First-principles data

When a Si vacancy near the SiO₂/4H-SiC interface, with SiO₂ on both polar faces (distance 3.2 Å into the 4H-SiC layer from interface 1, 4H-SiC Si-face (0001) / SiO₂, site with 4 bonds to C) is calculated with r2SCAN (remark: one site in one model; shallow levels aren't counted; the defect moves or rebonds away from this site), the thermodynamically stable charge state with EF at the 4H-SiC valence band maximum is 2 e and the stable charge q for a Fermi energy at the 4H-SiC conduction-band edge is -3 e.